DFT results

With transition-state theory on optB88-vdW//r²SCAN+rVV10, we obtain for bis(ethylcyclopentadienyl)ruthenium adsorbed on a full inhibitor layer of phenylphosphonic acid (bound by PhPO3H2 → PC6H6O3* + ½ H2; 1.9 per nm²) on clean Ru(0001) surface (1.57 nm² supercell) (remark: not checked against measurements; with estimated vibrations) an Arrhenius desorption activation energy of the intact molecule at 250 °C of 1.14 eV, a log10 of the rate coefficient for molecular desorption in s⁻¹ at 150 °C of 4.7, a log10 of the rate coefficient for molecular desorption in s⁻¹ at 250 °C of 7.3 and a log10 of the rate coefficient for molecular desorption in s⁻¹ at 350 °C of 9.0. Calculations on the reaction O-H* + HfCp(NMe2)3 → O-Hf(C5H5)(NMe2)2* + HNMe2 (HfCp(NMe2)3 = (cyclopentadienyl)tris(dimethylamido)hafnium) at a full inhibitor layer of CF3COOH (bound by CF3COOH + OH* → C2O2F3* + H2O; 3.4 per nm²), less one molecule per cell, on a-SiO2 (4.1 OH/nm²) (1.45 nm² surface unit cell, gas-phase pressure of 10 Pa) with transition-state theory on ωB97M-V//r²SCAN+rVV10 (remark: not checked against measurements; one patch of a glass that a learned potential made; the slab has a lower form; with estimated vibrations) yield a log10 k_fwd (k_fwd in s⁻¹, adsorbed reactant) at 250 °C of 11.7, a log10(k_−1/s⁻¹) for the reverse step at 250 °C of 9.5 and a log10 of the probability of reaction per gas-surface collision at 250 °C of -0.3.